Simulation summary

C11H9CuIN3O in #2 / r2SCAN+rVV10 shifted to the HSE06 gap / refractive index at 589 nm in a direction 35° from the b axis 1.75 / n (λ = 589 nm, E at 19° to a) 1.97 / principal index of refraction at λ = 589 nm with vibration direction 48° from c 2.03
C18H14N2O4 in #2 / r2SCAN+rVV10 shifted to the HSE06 gap / principal index of refraction at λ = 589 nm with vibration direction 52° from c 1.52 / n (λ = 589 nm, E at 23° to a) 1.99 / refractive index at 589 nm in a direction 31° from the b axis 2.15
(NH4)2MgF4 in #14 / r2SCAN+rVV10 shifted to the HSE06 gap / refractive index (589 nm, nearly ⊥ ab plane) 1.43 / RI at 589 nm (along b) 1.44 / n (λ = 589 nm, E at 3° to a) 1.44
Ca5Ta4O15 in #164 / r2SCAN shifted to the HSE06 gap / ordinary refractive index at 589 nm 2.10 / refractive index along the c axis at 589 nm 2.03
C19H25NO8 in P1 / r2SCAN+rVV10 shifted to the HSE06 gap / principal index of refraction at λ = 589 nm with vibration direction 48° from c 1.54 / n (λ = 589 nm, E at 35° to a) 1.72 / refractive index at 589 nm in a direction 25° from the b axis 1.73
Cs2Na3InO4 in #14 / r2SCAN shifted to the HSE06 gap / n (λ = 589 nm, E at 29° to a) 1.81 / RI at 589 nm (along b) 1.82 / principal index of refraction at λ = 589 nm with vibration direction 50° from c 1.83
BaFeCd2H8 in P-3m1 / r2SCAN shifted to the HSE06 gap / ordinary refractive index at 589 nm 2.25 / refractive index along the c axis at 589 nm 2.26
ZnGeF4 in P-1 / r2SCAN+rVV10 shifted to the HSE06 gap / principal index of refraction at λ = 589 nm with vibration direction 52° from c 1.66 / n (λ = 589 nm, E at 32° to a) 1.69 / refractive index at 589 nm in a direction 28° from the b axis 1.73
CsCdMnCl6 in #5 / r2SCAN+U+rVV10 shifted to the HSE06 gap / principal index of refraction at λ = 589 nm with vibration direction 35° from c 1.75 / n (λ = 589 nm, E at 39° to a) 1.97 / RI at 589 nm (along b) 2.03
TbErO2(O2) in #8 / r2SCAN shifted to the HSE06 gap / RI at 589 nm (along b) 1.89 / principal index of refraction at λ = 589 nm with vibration direction 37° from c 1.89 / n (λ = 589 nm, E at 30° to a) 2.04
C14H12ClNO3S in #2 / r2SCAN+rVV10 shifted to the HSE06 gap / principal index of refraction at λ = 589 nm with vibration direction 40° from c 1.67 / refractive index at 589 nm in a direction 43° from the b axis 1.85 / n (λ = 589 nm, E at 39° to a) 1.92
MgB3O3(OH)5·5H2O in #2 / r2SCAN+rVV10 shifted to the HSE06 gap / n (λ = 589 nm, E at 24° to a) 1.50 / principal index of refraction at λ = 589 nm with vibration direction 32° from c 1.52 / index of refraction at 589 nm for light polarized almost perpendicular to the ac-plane 1.53